Computed values

* Si-Ge bond breaking by H2O, with assistance from NH3, in the water-solvated SiH2(OH)-GeH3 cluster model of SiGe, explicit solvation by 3 further H2O, 1 mol dm⁻³ etchant, direct mechanism involving no adduct, as an alternative to the lowest route found: ωB97M-V/C-PCM//B3LYP-D4 (remark: this method missed its lab check; ωB97M-V's barriers for Ge and SiGe are far above those from measured etch rates) ΔG‡(25 °C, largest rise from reactants or any earlier minimum) 47.4 kJ/mol
* aqueous cleavage of the Si-H bond of SiH-H on an edge of a ten-atom cage cut from silicon and capped with H, as on a (100) face (a cluster model of silicon) by F⁻ with NH4⁺, extra explicit H2O: 3, etchant: 1 mol/L, preassociated, pathway: direct, no adduct: ωB97M-V/SMD//B3LYP-D4 (remark: this method missed its lab check) electronic energy of the pre-reaction complex with respect to the separated reactants -27.6 kJ/mol, electronic energy of the transition state relative to the separated reactants (Si-F forms, Si-H breaks and H transfer) 52.6 kJ/mol, Eel(product complex) − Eel(separated reactants) -61.2 kJ/mol
* InGaZnO4 in P2/m, O_i-W_In complex, ordered cation arrangement, at the In site with 6 O nearest neighbours, mean distance 2.19 Å, net magnetization 0 μB in charge state +3 and 1 μB in charge state +2, metastable structure in charge state +3: DD-r²SCAN (remark: one charge is never the lowest (negative U)) charge-state transition level (3+/2+) referenced to the VBM 2.18 eV, charge-state transition level (3+/2+) under the CBM 1.90 eV
* O interstitial near the Al2O3/GaN(0001) interface, 5.9 Å into the GaN from interface 1, the Ga face, (0001), of GaN against Al2O3, bonded to 4 Ga at charge +2, bonded to 3 Ga + 1 N at charge 0: HSE06 (remark: one site in one model; shallow levels aren't counted; includes a wider rearrangement of the stack; the defect moves or rebonds away from this site) thermodynamically stable charge state for EF at the GaN valence band maximum 2 e, lowest-energy charge state with the Fermi level at the GaN CBM 0.00 e
* wurtzite AlN in P63mc, O_N-O_N complex, charge -1, spin 1/2, about C1 symmetry, nucleus: N with 4 Al at 1.87 to 1.93 Å, 1.93 Å from the atom with the most spin: HSE06 (remark: this charge is never the stable one) a_iso(¹⁴N) 27.2 MHz, axial part b of the ¹⁴N hyperfine interaction (A∥ = a_iso + 2b) 1.85 MHz, ¹⁴N nuclear quadrupole coupling constant 0.20 MHz, ηQ 0.66, spin-up minus spin-down electron count in the atom's Voronoi cell 0.049 electrons, site-projected net spin of s character (PAW sphere) 0.009 electrons
* fluorinated α-Al2O3 (0001) surface with an F coverage of 15.3 nm⁻², ligand transfer F* + Al(CH3)3 → CH3* + AlF(CH3)2, which hands CH3 to a top Al atom (originally bonded to 3 O and 3 F; already with 1 CH3 in place of as many F), A = 1.37 nm² per surface cell: transition-state theory on r²SCAN+rVV10 (remark: this method missed its lab check on barriers; a surface atom is also pulled from its site; other bonds change too; the products lie above the transition state) log10 of the rate constant (s⁻¹) from the adsorbed state at 150 °C -12.2, log10 of the rate constant (s⁻¹) from the adsorbed state at 250 °C -7.4, log10 of the rate constant (s⁻¹) from the adsorbed state at 350 °C -4.2
* SiO2(101) (α-cristobalite, 4.9 single silanols/nm²), band of the C-C stretch of CH bonded to two C and Ru (the lower in wavenumber of 2 such; one mode per cell) at the reacting site before the step O-Ru(C5H5)(CO)2* + H2O → O-Ru(OH)(CO)2* + CpH (earlier: RuCpEt(CO)2 binds at O-H and loses Et as C2H6), A_cell = 1.6 nm²: r²SCAN+rVV10 (remark: such values missed their lab check in r2SCAN+rVV10) ω_harm 1130 1/cm, harmonic wavenumber with deuterium substituted for hydrogen 1070 1/cm
* aqueous [Ta(HPO4)(H2PO4)(OH)3]⁻, distorted octahedral, singlet, ligand bound by 3 phosphoryl O, protonated at phosphoryl O ×3; ligand, in any protonation state: phosphate: ωB97M-V/SMD//B3LYP-D4 with no outer waters intrinsic atomic orbital (IAO) charge of the Ta atom 1.97 e, sum of IAO partial charges over the atoms of the HPO4 ligand -1.20 e, sum of IAO partial charges over the atoms of the H2PO4 ligand -0.71 e, average net charge per OH⁻ ligand from IAO population analysis -0.35 e, most positive H atomic charge (IAO) 0.440 e
* oxygen interstitial defect in a-Ga-Zn-O, Ga/Zn = 5/1, site whose relaxed geometry at charge 0 is a peroxide anion, cation neighbors Ga at 1.92 and 2.02 Å for one O, Zn at 1.99 Å and Ga at 2.05 Å for its partner: HSE06 (remark: a learned potential made the glass; not checked against measurements, and a related check on crystals missed; the RPA puts such levels lower in energy; one site in one model) charge-state transition level (0/2-) under the CBM 1.90 eV
* NiSi in Pnma, complex of substitutional Pt_Ni with off-centre O_Ni, MnP-type, 96-site supercell, pair separation 3.63 Å, lattice-site separation 2.69 Å, no common host neighbors, O coordinated by 3 Si: PBEsol on rescaled r²SCAN geometries (remark: not checked against measurements; may include binding to the vacancy beside O; the interaction reaches far, so further shells and periodic images may matter) binding energy (positive for attraction) 0.078 eV
* Cl substituting for Cu at the metastable Σ5 (310)[001] symmetric tilt grain boundary in θ-CuAl2, solute coverage of one atom per 0.91 nm²: r2SCAN (remark: not checked against measurements; a lower structure may exist; may depend strongly on the coverage; the solute relaxes over 1 Å off that site) segregation energy from its most stable form, off the lattice sites beside an empty Cu site, in bulk CuAl2 (negative if bound) (most stable site) -1.83 eV
* Si in Fd-3m, selenium on the silicon site at the undissociated 60° dislocation, Burgers vector 1/2⟨110⟩, line along ⟨110⟩, glide plane (111), core structure: glide set, with a 5/7 ring and its core atoms paired along the line, one defect per 15.4 Å of line: dielectric-dependent r²SCAN hybrid on r²SCAN geometries (remark: the same calculation in r2SCAN missed its lab check) Eb to the dislocation (Eb > 0 attractive), EF at midgap, q_core = 0, q_bulk = +1 1.36 eV
* gas-phase protolysis Ni(Me-amd)2 + HI → Ni(Me-amd)I + HMe-amd, HMe-amd: N,N'-dimethylacetamidine, Me-amd: N,N'-dimethylacetamidinate: r²SCAN-D4//ωB97X-D3(BJ) (remark: the same calculation in ωB97M-V missed its lab check on transition metals' reaction enthalpies) enthalpy change of the reaction at 298 K -36.0 kJ/mol
* amorphous InGaZnO_x (In/Ga/Zn molar ratio 1/1/4), O atom (bonded to 1 In, 1 Ga and 1 Zn; to 1 In, 1 Ga and 2 Zn without the defect; 2.86 Å from the defect) at an O vacancy holding one H (charge +1; as H on metal; the missing O was bonded to 1 In and 2 Zn; nearest metals Zn at 1.7 Å, Zn at 1.7 Å, Zn at 2.8 Å, In at 3.0 Å and In at 3.3 Å): r2SCAN (remark: not checked against measurements; a learned potential made the glass; includes a lasting rearrangement of the glass; without the cell's charged background, about 0.2 eV higher per unit of positive charge; with the core hole its sign may differ) initial-state O 1s core-level binding energy shift relative to the O average in the defect-free film -0.23 eV, change in the atom's initial-state O 1s binding energy on introducing the defect -0.70 eV
* reconstructed bare monoclinic HfO2(001) with 0.9 nm⁻² of O sites then each taken by 2 Br, recoil ejection of HfBr from the surface, kick along the outward normal to the group HfBr as a whole with ligands that it shared with its neighbours, which has 4 Hf-O and 1 Hf-Br bonds to the surface and whose Hf lies 1.93 Å below the highest atom, 1.06 nm² cell at 0 K: r2SCAN (remark: not checked against measurements) energy to remove a neutral HfBr fragment to infinity without any relaxation 18.79 eV
* C in Fd-3m, Ti on C's site, charge +1, spin 1/2, about C1 symmetry, nucleus: C with 3 C at 1.46 to 1.53 Å and 1 Ti at 1.81 Å, 1.81 Å from the atom with the most spin, the lower in isotropic coupling's size of 2 such: r²SCAN on HSE06 geometries spin-up minus spin-down electron count in the atom's Voronoi cell 0.104 electrons
* W(110) with 0.9 F per nm² on its terrace, etch step *WF5 + *F → WF6(g) (the W is an adatom, and takes F from the terrace), 1.13 nm² cell: r²SCAN+rVV10 (remark: not checked against measurements; a higher saddle may lie on the way; its electronic state is in doubt; the initial surface has a lower form; the path was followed in a higher electronic state; the saddle may be that of another motion) energy barrier 1.99 eV
* bare (110) surface of GaAs, etch step *Ga + *AsH2 + HCl(g) → *Ga-Cl + AsH3(g) (HCl turning AsH2 into AsH3; once the site has reacted with 2 HCl), 1.35 nm² slab model: rev-vdW-DF2//r²SCAN+rVV10 (remark: not checked against measurements; a better way to the gas may need less) desorption energy of the gas-phase product 0.65 eV
* CdI2-type ZnCl2 layer stacked antiparallel on HfS2 in the AbC AcB configuration, bottom-up stacking notation, uppercase anions, strained into a commensurate 1×1 cell: rev-vdW-DF2 (remark: not checked against measurements) E_VBM − E_vac (top side) -6.378 eV, EC − E_vac,top -5.285 eV
* TaC in Fm-3m, freestanding 2.97-nm-thick (111)-oriented thin film, 23-layer slab, Ta-terminated on both sides: r2SCAN geometry-optimised interlayer separation (layers 1 and 2 from the top) 1.136 Å, geometry-optimised interlayer separation (layers 2 and 3 from the top) 1.307 Å, geometry-optimised interlayer separation (layers 3 and 4 from the top) 1.320 Å
* step from cyclo[C(CH(CH2)(CH3))CHCHC(CH3)CHCH]* and O* (initial state) to cyclo[C(C(CH2)(CH3))CHCHC(CH3)CHCH]* and OH* (final state) on the Ru(10-15) facet: optB88-vdW//rev-vdW-DF2 (remark: the same calculation in rev-vdW-DF2 missed its lab check; a lower path, on which other bonds change too, may exist) activation barrier with respect to the separately adsorbed reactants 1.78 eV
* antipolar orthorhombic (Pbca) ZrO2 with Mg on 3.12% of the cation sites and W on 3.12% of the cation sites, stress-free, one quasi-random Zr30MgWO64 cell: r²SCAN+rVV10 (remark: not checked against measurements) energy relative to the polar orthorhombic Pca2_1 phase -13.5 meV per formula unit
* nitrogen impurity occupying the oxygen site at a head-to-tail 90° domain wall parallel to (101) in the tetragonal phase of PbTiO3, defect at (0.5, 0, 0.5) in the nonpolar prototype cell, charge -1, areal density on the wall of 1 per 89 Å²: HSE06 on r²SCAN+rVV10 geometries (remark: not checked against measurements; the periodic cell distorts the wall's potential step; uncorrected for its images' field, which can attract the wall) binding energy of the defect to the domain wall, positive for attraction 0.061 eV, defect energy offset between the two domains, magnitude 0.002 eV
* amorphous oxide of Ga and Zn in the atomic ratio 1:5, O atom (bonded to 4 Zn at 1.93 to 2.01 Å), defect-free, melt-quenched sample 7: r²SCAN with semicore states (remark: such values missed their lab check; a learned potential made the glass) oxygen-17 quadrupolar coupling C_Q -2.83 MHz
* initially bare Ir(100), after adsorbing 20.4 F per nm², removal of one surface atom as IrF6(g), 1.18 nm² cell: RPBE//r²SCAN+rVV10 (remark: not checked against measurements; a rebuilt layer, which a real surface needn't reach; an upper bound) removal energy at the easiest site found, with any ligands taken from the surface -0.35 eV
* free-standing single-layer hexagonal BN, one impact of a neutral 25 eV Ar atom, incident along the normal, aimed at a point 0.1 Å from the middle of the widest gap between the top atoms, on a line that passes 1.35 Å from N at the top and 1.38 Å from B at the top, slab at 0 K, depths below the host's highest atom, negative above it: r²SCAN molecular dynamics (remark: one trajectory, not a mean) ΔE_pot at 1.2 fs -0.02 eV, ΔE_pot at 7.1 fs 0.31 eV, ΔE_pot at 13 fs 2.70 eV, ΔE_pot at 20.6 fs 11.67 eV, ΔE_pot at 22 fs 13.08 eV, ΔE_pot at 49.1 fs 12.98 eV
* bare InAs(110) surface, band of the Mo-Cl stretch of Cl bonded to Mo (one mode per cell) at the reacting site after the step MoO2Cl2 → MoO2Cl* + Cl*, A_cell = 1.6 nm²: r²SCAN+rVV10 (remark: the product may have lower forms) ω_harm 446 1/cm
* dissociation of adsorbed MoOF4 into adsorbed MoOF3 and F on B-precovered Mo(110) (23.2 B atoms per nm²), lateral cell area: 1.12 nm²: optB88-vdW//rev-vdW-DF2 (remark: the same calculation in rev-vdW-DF2 missed its lab check on clean surfaces' barriers; DFT didn't follow the whole path; it binds differently on the clean surface) TS energy shift, covered minus clean surface, gas-referenced 2.99 eV
* MgO in Fm-3m, C_O, net spin moment: 1 μB for charge -1, 0 μB for charge -2: HISS (remark: such values missed their lab check) vertical emission energy for recombination of a conduction band electron with the defect in charge state -1 0.92 eV, vertical excitation energy from the defect level to the CBM, initial charge state -2 3.34 eV, vertical photoluminescence energy for hole capture at charge -2 4.47 eV, vertical absorption energy for exciting a valence band electron to the defect at charge -1 6.89 eV
* gaseous InCl2(NMe2), name: dichloro(dimethylamido)indium: binary-encounter-Bethe (BEB) theory on G0W0 levels//ωB97X-D3(BJ) (remark: not checked against measurements) 10 eV total electron ionisation (EI) cross-section 0.172 Å², 12 eV total electron ionisation (EI) cross-section 0.605 Å², 15 eV total electron ionisation (EI) cross-section 2.83 Å², 20 eV total electron ionisation (EI) cross-section 7.14 Å², 30 eV total electron ionisation (EI) cross-section 13.1 Å², 50 eV total electron ionisation (EI) cross-section 18.0 Å²
* VN in P-6m2, Pd_N, element-rich limits at μi = μi(pure element) or where a vacancy formation energy reaches zero, other compounds neglected: r2SCAN (remark: not checked against measurements) heat of solution of bulk palladium at the V-rich limit 7.20 eV, heat of solution of bulk palladium at the N-rich limit 9.91 eV
* hexagonal La2O3, Va_O-Hf_La complex, ground-state configuration in each charge state: HSE06 (remark: the supercell may bias an open shell's anisotropy; not checked against measurements) (+3/+2) charge transition level above the VBM at -1.5% hydrostatic volume change 3.969 eV, (+3/+2) charge transition level above the VBM at +1.5% hydrostatic volume change 4.078 eV, ε(+3/+2) − E_VBM at -2% biaxial (001) strain 3.843 eV, (+3/+2) charge transition level above the VBM at -1% strain under uniaxial stress along [100], most favorable defect orientation 3.981 eV, (+3/+2) charge transition level above the VBM at +1% strain under uniaxial stress along [100], most favorable defect orientation 4.022 eV